First-principles data

According to r2SCAN+rVV10, monoclinic La4P2TeS (P2/m) has an average Bader volume per La atom of 23.0 Å3, an average Bader volume per P atom of 32.5 Å3, an average Bader volume per Te atom of 39.8 Å3 and an average Bader volume per S atom of 31.7 Å3.
According to r²SCAN, hexagonal Co6Si2B (P-62m) has an average Bader volume per Co atom of 10.3 Å3, an average Bader volume per Si atom of 10.7 Å3 and an average Bader volume per B atom of 7.2 Å3.